Computed values

| crystal | space group | functional | remark | ω_max(Γ) [cm^-1] |
|---|---|---|---|---|
| Zn₃Hg₃S₃TeSe₂ | P31m | PET-OMAD-S (machine-learned potential) | without LO-TO splitting | 294 |